Calculated properties

r2SCAN+SOC predicts that the point defect Hf_Ag in 2H-metallic silver (site fraction 1/36) (remark: doubtful: it includes the strain energy of another functional's geometry) has a substitution energy E_sub of 0.53 eV.
WC gives the point defect Hg_Au in AuCuIn2Te4 (#121) (site fraction 1/5) (remark: doubtful: it includes the strain energy of another functional's geometry) a substitution energy E_sub of 0.06 eV.
PET-OMat-S (machine-learned potential) predicts that As substituting for Si in EuPt2Si2 (C2/m) (1 in 12) has a substitution energy E_sub of 0.44 eV.
DFT (PBEsol) predicts that the point defect Ta_Sn in Hf2SnGeO8 (#6) (site fraction 1/4) has a substitution energy E_sub of -2.67 eV.
SOGGA predicts that the point defect B_C (next to 3 Ni and 6 Ti) in TiNiC (#189) (site fraction 1/9) has a substitution energy E_sub of -0.35 eV.
r2SCAN+D3(BJ)-ATM gives the point defect Mo_Ge (site 2 of 2) in 4H-germanium (#194) (site fraction 1/32) (remark: doubtful: it includes the strain energy of another functional's geometry) a substitution energy E_sub of 2.67 eV.
DFT (PBEsol) predicts that the point defect Ag_Pd (next to 4 Pd and 8 Pt) in IrPt4Pd3 (#12) (site fraction 1/12) has a substitution energy E_sub of 0.20 eV.
r2SCAN+SOC gives the point defect Se_Te (site 1 of 2) in Pb5S2Te3 (#12) (site fraction 1/9) (remark: doubtful: it includes the strain energy of another functional's geometry) a substitution energy E_sub of -0.30 eV.
SOGGA gives the point defect Au_Hg in Hg3AsS4Br (#186) (site fraction 1/12) (remark: doubtful: it includes the strain energy of another functional's geometry) a substitution energy E_sub of 1.33 eV.
DFT (PBEsol) gives As substituting for Sn in kesterite Cu2ZnSnSe4 (I-4) (1 in 5) a substitution energy E_sub of 1.36 eV.
DFT (PBEsol) gives the point defect Lu_Y in YMn2PN (#63) (site fraction 1/6) a substitution energy E_sub of 0.17 eV.
MACE-MPA-0 (machine-learned potential) gives the point defect Bi_Se in NbSn4S8Se2 (#164) (site fraction 1/6) (remark: doubtful: it includes the strain energy of another functional's geometry) a substitution energy E_sub of 0.85 eV.
r2SCAN meta-GGA predicts that the point defect Ru_Ge in Fe13Ge3 (#221) (site fraction 1/6) has a substitution energy E_sub of 0.14 eV.
r2SCAN meta-GGA gives the point defect Al_Si in ZnIn6SiN8 (#111) (site fraction 1/4) a substitution energy E_sub of 0.77 eV.
HSE06 hybrid DFT predicts that the point defect Pb_Sn in Ca2SnGeTe4 (#10) (site fraction 1/4) has a substitution energy E_sub of -0.42 eV.
HSE06 hybrid DFT gives the point defect Si_Ga (site 1 of 3) in InGa5P4As2 (#21) (site fraction 1/10) (remark: doubtful: it includes the strain energy of another functional's geometry) a substitution energy E_sub of 1.83 eV.
SevenNet-0 (machine-learned potential) predicts that Br substituting for F (site 3 of 3) in Mg2AgF5 (Cmcm) (1 in 30) has a substitution energy E_sub of 2.77 eV.
MS1 gives the point defect Hg_Ga (9-fold site) in SrPt6Ga4 (#187) (site fraction 1/12) (remark: doubtful: it includes the strain energy of another functional's geometry) a substitution energy E_sub of 2.88 eV.
DFT (PBEsol) gives the point defect Sb_Ca in RbCaH2F (#123) (site fraction 1/6) (remark: doubtful: it relaxed to a cell whose proportions differ from the given one's by over 8%) a substitution energy E_sub of 4.40 eV.
r2SCAN meta-GGA predicts that the point defect Sn_Si in alpha-Ti3C2Si (site fraction 1/8) has a substitution energy E_sub of 0.46 eV.
DFT (PBEsol) predicts that the point defect B_C (site 1 of 4) in SnSi5C4Ge2 (#25) (site fraction 1/16) has a substitution energy E_sub of -0.57 eV.
r2SCAN+D3(BJ) predicts that the point defect Li_Pd in pyrite-type palladium dinitride (site fraction 1/16) (remark: doubtful) has a substitution energy E_sub of -1.78 eV.
WC gives the point defect Cl_O (site 3 of 3) in KLaTi2O6 (#123) (site fraction 1/24) (remark: doubtful: it includes the strain energy of another functional's geometry) a substitution energy E_sub of 3.15 eV.
SevenNet-0 (machine-learned potential) predicts that Al substituting for Pt (12-fold site) in SrPt3P (C2/m) (1 in 18) has a substitution energy E_sub of -0.88 eV.